Th3Sc (Pm-3m)
functional: LDA
remark: doubtful
density of electronic states g(E) within roughly 0.4 eV on either side of the Fermi level: 1.485 states/eV per atom
mixing enthalpy (reference states: Th and Sc, both in space group Fm-3m): 56.34 meV per atom

trigonal BaSi2 (P-3m1), K_Ba, 1 in 9
functional: LDA
density of electronic states g(E) within roughly 0.4 eV on either side of the Fermi level: 0.339 states/eV per atom

TaWSSe3 (P3m1)
functional: LDA
remark: doubtful
density of electronic states g(E) within roughly 0.4 eV on either side of the Fermi level: 0.364 states/eV per atom

Hf3Nb2CN4 (R-3m), neutral V_N (next to 3 Hf and 3 Nb), 40-atom cell
functional: PBEsol
density of electronic states g(E) within roughly 0.4 eV on either side of the Fermi level: 0.326 states/eV per atom

HgIn (R-3m), Si_In, under +2.4% of biaxial strain in the (0001) plane, 6.25% Si
functional: PBEsol
density of electronic states g(E) within roughly 0.4 eV on either side of the Fermi level: 0.426 states/eV per atom

NbSe2, sheet
functional: PBEsol
density of electronic states g(E) within roughly 0.4 eV on either side of the Fermi level: 0.537 states/eV per atom

KBi2 (I41/amd), Zr substituting for K, under +3.6% of biaxial strain in the (001) plane, 1 in 8
functional: PBEsol
density of electronic states g(E) within roughly 0.4 eV on either side of the Fermi level: 0.502 states/eV per atom

MnB2 (P6/mmm), Ag substituting for Mn, 1 in 8
functional: PBEsol
density of electronic states g(E) within roughly 0.4 eV on either side of the Fermi level: 0.365 states/eV per atom
spin polarisation near the Fermi level: 21.64 %
total spin moment ms of the cell: 3.089 μ_B
largest local magnetic moment (spin contribution): 2.274 μ_B